Simulation summary

PET-OMat-S (machine-learned potential) run on orthorhombic Mn₃FeB₂ in Fmm2, No. 42 (remark: without LO-TO splitting) finished: highest-frequency Γ mode without LO–TO splitting = 595 cm-1
HSE06 run on cubic Mn₄ZrTa in F-43m, No. 216, on the lattice of HfZrMn4 (remark: doubtful; without LO-TO splitting) finished: highest-frequency Γ mode without LO–TO splitting = 328 cm-1
PBEsol run on SrCaBr2 in R-3m (remark: without LO-TO splitting) finished: highest-frequency Γ mode without LO–TO splitting = 161 cm-1
optB88-vdW run on orthorhombic SrBa₂SiCl₂ in Immm, No. 71 (remark: without LO-TO splitting) finished: highest-frequency Γ mode without LO–TO splitting = 229 cm-1